{"compound": "Nb₆PtGe", "space_group": "Pm3̄", "method": "r2SCAN", "interband ε2 (3 eV)": 18, "interband ε2 (5 eV)": 11}
{"compound": "Sc3BiPO", "space_group": "P21/m", "method": "r2SCAN", "interband ε2 (0.5 eV)": 20, "interband ε2 (0.75 eV)": 13, "interband ε2 (1 eV)": 8.2, "interband ε2 (1.25 eV)": 5.8, "interband ε2 (1.5 eV)": 5.8, "interband ε2 (2 eV)": 9.7}
{"compound": "SrLa8Co2", "space_group": "C2/m", "method": "r2SCAN", "interband ε2 (0.5 eV)": 71, "interband ε2 (0.75 eV)": 51, "interband ε2 (1 eV)": 43, "interband ε2 (1.25 eV)": 36, "interband ε2 (1.5 eV)": 29, "interband ε2 (2 eV)": 23}
{"compound": "La₂Zn₂Al₃", "space_group": "C2/m", "method": "r2SCAN", "interband ε2 (0.5 eV)": 54, "interband ε2 (0.75 eV)": 38, "interband ε2 (1 eV)": 35, "interband ε2 (1.25 eV)": 30, "interband ε2 (1.5 eV)": 29, "interband ε2 (2 eV)": 27}
{"compound": "Ca₂Pt₄AgSn₃", "space_group": "P4̄m2", "method": "r2SCAN", "interband ε2 (0.5 eV)": 72, "interband ε2 (0.75 eV)": 39, "interband ε2 (1 eV)": 23, "interband ε2 (1.25 eV)": 25, "interband ε2 (1.5 eV)": 21, "interband ε2 (2 eV)": 12}
{"compound": "YNiSi", "space_group": "Pnma", "method": "r2SCAN", "interband ε2 (0.5 eV)": 38, "interband ε2 (0.75 eV)": 18, "interband ε2 (1 eV)": 15, "interband ε2 (1.25 eV)": 20, "interband ε2 (1.5 eV)": 17, "interband ε2 (2 eV)": 16}
{"compound": "LaRhGeSi", "space_group": "P2₁/m", "method": "r2SCAN", "interband ε2 (3 eV)": 14, "interband ε2 (5 eV)": 8.3}
{"compound": "Ag₃BiO₄", "space_group": "P4̄3n", "method": "r2SCAN", "interband ε2 (3 eV)": 6.7, "interband ε2 (5 eV)": 4.8}
{"compound": "CaZnAl3", "space_group": "I4mm", "method": "r2SCAN", "interband ε2 (3 eV)": 25, "interband ε2 (5 eV)": 4.3}
{"compound": "PdAlO₂", "space_group": "R3̄m", "method": "r2SCAN", "interband ε2 (3 eV)": 3.6, "interband ε2 (5 eV)": 3.8}
{"compound": "Sr₂Pd₃AuAl₄", "space_group": "P4̄m2", "method": "r2SCAN", "interband ε2 (3 eV)": 4.0, "interband ε2 (5 eV)": 4.3}
{"compound": "Sr₃Pd₄In₄", "space_group": "I4̄3m", "method": "r2SCAN", "interband ε2 (3 eV)": 6.9, "interband ε2 (5 eV)": 4.1}